Computed values

* Cu9Al27As17NSe18(010) slab in Pmm2, No. 25: r2SCAN meta-GGA surface energy γ 0.7 J m⁻²
* LaFeTeO6(10-10) slab in P312, No. 149: r2SCAN meta-GGA surface energy γ 1.1 J m⁻²
* Ti2Ga5 in P4/mbm, (310) surface: r2SCAN meta-GGA surface energy γ 1.5 J m⁻²
* Rh4Ga13 in C2/m, (110) surface: r2SCAN meta-GGA (remark: perhaps lowered by a distortion) surface energy γ 0.6 J m⁻²
* ordered Sn0.25Ge2.75N4(10-1) slab in Pm, No. 6: r2SCAN meta-GGA (remark: may be polar) surface energy γ 1.9 J m⁻²
* AgInSnS4 in Imma, (103) surface: r2SCAN+rVV10 (remark: perhaps lowered by a distortion) surface energy γ 0.6 J m⁻²
* Cu8Mg4Ge4SbTe15(30-1) slab in Cm, No. 8: r2SCAN meta-GGA surface energy γ 0.4 J m⁻²
* CeCo3Cu2 in P6/mmm, (30-31) surface: RPBE surface energy γ 1.4 J m⁻²
* θ-Al2O3(100) slab: r2SCAN+rVV10 surface energy γ 1.0 J m⁻²; vs observed: Al2O3 (phase not stated): mean surface energy = 0.9 J/m²
* Hf6C in P-31m, (2-1-11) surface: DFT-LDA surface energy γ 2.1 J m⁻²
* intermetallic La2Ni2Cu(001) slab in Immm, No. 71, spin polarisation off: r2SCAN+rVV10 surface energy γ 1.1 J m⁻²
* intermetallic Cu7Au(100) slab in Fm-3m, No. 225: r2SCAN+rVV10 surface energy γ 1.9 J m⁻²
* samarium gold antimonide Sm3Au3Sb4 in I-43d, No. 220, (110) facet: r2SCAN meta-GGA (remark: may be polar) surface energy γ 1.0 J m⁻²
* intermetallic TiTa3Nb2(110) slab in Cmmm, No. 65: DFT (PBEsol) surface energy γ 2.4 J m⁻²
* ScTiN2 in I41/amd, (001) surface: r2SCAN meta-GGA surface energy γ 1.4 J m⁻²
* tin antimonide SnSb3 in R-3m, No. 166, (10-14) facet: r2SCAN+rVV10 surface energy γ 0.4 J m⁻²
* intermetallic La2Pd3Ga2(112) slab in Cmcm, No. 63: r2SCAN meta-GGA surface energy γ 0.9 J m⁻²
* barium copper germanide BaCu4Ge2 in R-3m, No. 166, (11-20) facet: r2SCAN meta-GGA surface energy γ 0.9 J m⁻²
* niobium aluminum carbide Nb3AlC2 in P63/mmc, No. 194, (20-21) facet: r2SCAN meta-GGA surface energy γ 2.3 J m⁻²
* thallium barium silver telluride TlBaAg2Te4 in I4mm, No. 107, (105) facet: r2SCAN meta-GGA surface energy γ 0.3 J m⁻²
* lutetium silver sulfide LuAgS2 in I41/amd, No. 141, (100) facet: r2SCAN+rVV10 surface energy γ 0.7 J m⁻²
* manganese gallium silicide Mn2Ga2Si in P-3m1, No. 164, (01-12) facet: r2SCAN meta-GGA surface energy γ 1.2 J m⁻²
* ludwigite-type Ni2AlO2(BO3), (001) facet: r2SCAN+U surface energy γ 1.4 J m⁻²
* thallium gallium telluride TlGaTe2 in I4/mcm, No. 140, (110) facet: r2SCAN meta-GGA (remark: may be polar) surface energy γ 0.5 J m⁻²
* moganite (SiO2) in C2/c, No. 15, (31-1) facet: r2SCAN+rVV10 surface energy γ 2.1 J m⁻²; vs observed: SiO2 (amorphous): mean surface energy = 0.26 J/m² (296 K, total surface energy, anhydrous, heat of solution)
* barium niobium oxide Ba9Nb10O30 in P-1, No. 2, (1-20) facet: r2SCAN meta-GGA surface energy γ 1.2 J m⁻²
* intermetallic Ti3Rh2Cd3(11-21) slab in P-62m, No. 189: r2SCAN meta-GGA surface energy γ 1.5 J m⁻²
* silver bismuth telluride Ag3BiTe4 in I-42m, No. 121, (101) facet: r2SCAN+rVV10 (remark: perhaps lowered by a distortion) surface energy γ 0.3 J m⁻²
* ordered InAs0.75P0.25(110) slab in P-43m, No. 215: r2SCAN+rVV10 surface energy γ 0.7 J m⁻²
* UCoAs2 in P4/nmm, (102) surface: r2SCAN meta-GGA surface energy γ 1.2 J m⁻²
* strontium calcium manganese oxide SrCaMnO4 in I4mm, No. 107, (100) facet: r2SCAN meta-GGA surface energy γ 1.2 J m⁻²
* Cs2GeSe3(11-1) slab in C2/m, No. 12: r2SCAN+rVV10 surface energy γ 0.2 J m⁻²